DFT results

| formula | symmetry | system | functional | remark | result | experiment |
|---|---|---|---|---|---|---|
| V3MoAl2N2 | P3m1 | - | PBEsol | - | crystallographic density D_x 5.866 g/cm3; average nearest-neighbor distance 2.181 Å; cell parameter a 2.851 Å; c 13.30 Å; average V-site bond length (3 nearest neighbors) 1.987 Å | - |
| antifluorite Rb2S | - | - | PBE | - | electron effective mass m* 0.34 m0 | - |
| pyrite-type OsTe2 | - | - | PBEsol | - | theoretical E_gap 0.00 eV | - |
| gamma TiAl | - | - | PET-OMAD-S (machine-learned potential) | - | shear modulus (VRH average) 62.61 GPa; Young's modulus E in the Hill approximation 157.2 GPa; c11 171.3 GPa; c12 59.10 GPa; c13 83.79 GPa; c33 167.8 GPa | TiAl (γ, P4/mmm): shear modulus 75.7 GPa (298 K), Young's modulus 175 GPa |
| TiP-type ZrAs | P63/mmc | -1% biaxial strain in the (0001) plane | PET-MAD-S 1.6 (machine-learned potential) | - | E(ε) − E(0) 1.581 meV per atom; mean in-plane stress (negative in compression) -1.224 GPa | - |
| ZnSe | F-43m | fixed ZnS cell | PBE | - | theoretical minimum vertical band gap 2.028 eV | unstrained ZnSe (wurtzite, P63mc): band gap 2.8 eV |
| RuPtAgAl | F-43m | - | PBEsol | - | electrical resistivity at 300 K 24.0 μΩ-cm | - |
| HfTiGe | R3m | - | PBEsol | - | crystallographic density D_x 8.602 g/cm3; average nearest-neighbor distance 2.532 Å; cell parameter a 3.646 Å; c 15.04 Å; average Ge-site bond length (6 nearest neighbors) 2.560 Å | - |
| B3 AlP | - | biaxially strained by -1.2% in the (001) plane | GW (G0W0 from PBE) | - | theoretical minimum vertical band gap 4.266 eV | unstrained AlP (zincblende, F-43m): smallest direct gap 3.63 eV (at zone centre, extrapolated to 0 K) |
| double perovskite Ba2MgWO6 | - | - | LDA | - | enthalpy of formation -3.35 eV/atom | - |
| Zr2HfC | P63/mmc | - | PBE | - | density of electronic states g(E) within roughly 0.2 eV on either side of the Fermi level 0.522 states/eV per atom | - |
| alpha-CsHF2 | I4/mcm | - | PBEsol | - | theoretical E_gap 6.59 eV | - |
| VTiC | R3m | fixed ZrTiC cell | PBEsol | - | density of electronic states g(E) within roughly 0.2 eV on either side of the Fermi level 1.091 states/eV per atom; mean Fermi speed 2.285 10⁵ m/s; direction-averaged Drude plasma frequency 3.741 eV; intraband plasma energy for polarisation parallel to the basal plane 3.751 eV; Drude plasma energy ħω_p along the c axis 3.720 eV; ρ_0λ averaged over transport directions 9.415 10⁻¹⁶ Ω m² | - |
| NaZnP | F-43m | - | PBEsol | - | enthalpy of formation -0.22 eV/atom | - |
| cubic perovskite CsHgF3 | - | - | PBEsol | - | theoretical minimum vertical band gap 2.590 eV | - |
| wurtzite BeTe | - | - | PBEsol | - | average volume per atom 22.1 Å3/atom | - |
| fluorite CaF2 | - | biaxially strained by +2% in the (111) plane | LDA | - | hole eff. mass (directional harmonic avg.) 1.945 m0 | - |
| hcp Mg | P63/mmc | biaxially strained by +1% in the (0001) plane | PBE+D3 | doubtful | mean Fermi speed 9.183 10⁵ m/s | - |
| TiCu2Al | P4mm | - | PET-OMAD-S (machine-learned potential) | - | enthalpy of formation -0.21 eV/atom | - |
| MgGeN2 | P3m1 | +1.5% biaxial strain in the (0001) plane | PBEsol | - | relative change in the (0001) interplanar spacing -0.723 % | - |
| Ag2BrCl | P4/mmm | - | PET-OMAD-S (machine-learned potential) | - | shear modulus (VRH average) 8.94 GPa; Young's modulus E in the Hill approximation 25.35 GPa; ω_max(Γ) of the simulation cell 162.8 1/cm; AgCl–AgBr mixing energy (Fm-3m endmembers as reference) 5.597 meV per atom; ν_H 0.418; longitudinal wave speed c_L in a polycrystal 3.161 km s⁻¹ | - |
| ordered In0.5Ga0.5N | P-4m2 | under uniaxial strain of -2.4% in the [001] direction | PBEsol | - | shear modulus (VRH average) 72.51 GPa; Young's modulus E in the Hill approximation 189.4 GPa; c11 283.3 GPa; c12 69.81 GPa; c13 138.4 GPa | - |
| AlBP2 | P-4m2 | - | PBEsol | - | bulk modulus B_0 116 GPa | - |
| perovskite KZnF3 | Pm-3m | - | GW (G0W0 from PBE) | - | theoretical E_gap 7.24 eV | - |